First-principles data

CaIn2Cl4 (C2/m) was studied in rVV10 (remark: without LO-TO splitting), where its highest zone-center phonon equals 239 cm-1.
Within r²SCAN, Ba2SrCaO4 (P2/m) (remark: without LO-TO splitting) is found to have a highest zone-center phonon of 438 cm-1.
Within PBEsol, LuScIn (P4/nmm) (remark: without LO-TO splitting) is found to have a highest zone-center phonon of 232 cm-1.
Within PBEsol, Y2In3Ga3P8 (P3m1) (remark: without LO-TO splitting) is found to have a highest zone-center phonon of 381 cm-1.
Within PBEsol, Ti3Zn2Ga (P-3m1) (remark: without LO-TO splitting) is found to have a highest zone-center phonon of 277 cm-1.
CsCl-type cobalt aluminide was studied in LDA (remark: without LO-TO splitting), where its highest zone-center phonon equals 351 cm-1.
copper selenite (P-1) (P = 2 GPa) was studied in rVV10 (remark: not the ground state; without LO-TO splitting), where its highest zone-center phonon equals 726 cm-1.
As2Se3 (Pnma) was studied in r2SCAN+rVV10 (remark: without LO-TO splitting), where its highest zone-center phonon equals 279 cm-1.